r2SCAN+rVV10 gives the removal of one surface atom as GeCl4(g) on germanium (100) surface, initially bare with p(2×2) buckled dimers, with 7.8 × 10¹⁴ Cl atoms/cm² adsorbed (1.28 nm² supercell) (remark: not checked against measurements; a rebuilt layer, which a real surface needn't reach; an upper bound) a lowest removal energy found among the sites, with any ligands supplied by the surface of 1.96 eV.